First-principles data

compound  symmetry  case  method  remark  surface energy [J/m²]
Zn3BeO4  No. 121  (103) facet  r2SCAN+rVV10  -  1.69
LaAu4In2  No. 139  (103) facet  r²SCAN  -  0.80
InGa15N16  No. 229  (110) facet  r²SCAN  -  1.66
Ho2RuIr3  No. 194  (0001) facet  r²SCAN  -  2.32
Hf3As  No. 15  (001) facet  r²SCAN  -  1.83
Sc5O7  No. 12  (101) facet  r²SCAN  -  1.28
Mg4Ag2Ga5  No. 10  (10-2) facet  r²SCAN  -  0.83
Zn2ScSbO6  No. 146  (10-17) facet  r²SCAN  -  1.50
Bi4MgO8  No. 2  (01-1) facet  r²SCAN  may be polar  0.55
ScPd6Si4  No. 187  (11-22) facet  r²SCAN  -  1.43
PbIn16Ge7Te32  No. 82  (100) facet  r²SCAN  perhaps lowered by a distortion  0.26
Ti2Co3Sn  No. 164  (0001) facet  r²SCAN  -  2.19
La17FeSn6O36  No. 1  (100) facet  r²SCAN  may be polar  0.78
Y3InS6  Cmc21  (221) surface  r2SCAN+rVV10  -  0.72
Ag2MgGeTe4  No. 82  (101) facet  r2SCAN+rVV10  -  0.41
Ga3O3(PO4)  No. 160  (01-11) facet  r2SCAN+rVV10  -  1.67
La3Ni2B2N3  I4/mmm  (114) surface, no spin  r²SCAN  -  1.17
CuGa8(BF4)7F4  No. 1  (10-2) facet  r²SCAN  perhaps lowered by a distortion  0.13
B20 RhSi  P213  (100) surface  r²SCAN  -  1.52
Zr2CuGe4  Cmcm  (061) surface  r²SCAN  -  1.37
Ti2Ga3  No. 83  (210) facet  r²SCAN  -  1.57
Cd5In2Te8  I-4m2  (100) surface  r2SCAN+rVV10  -  0.37
Zr2PdSb3  No. 115  (111) facet  LDA  -  1.25
Tb2Sn2O7  Fd-3m  (111) surface  r²SCAN  -  1.39